{"formula": "ZnInF6", "sg": "R-3, #148", "xc": "SevenNet-0 (machine-learned potential)", "formation energy [eV per atom]": -2.0}
{"formula": "LaYBC2", "sg": "I4mm, #107", "xc": "BEEF-vdW", "remark": "doubtful: it includes the strain energy of another functional's geometry", "formation energy [eV per atom]": -0.4}
{"formula": "Ti5Ru4Zn", "sg": "P4/mmm, #123", "xc": "DFT (LDA)", "remark": "doubtful: it includes the strain energy of another functional's geometry", "formation energy [eV per atom]": -0.7}
{"formula": "K5LiSb2", "sg": "R-3m, #166", "xc": "DFT-PBEsol", "formation energy [eV per atom]": -0.4}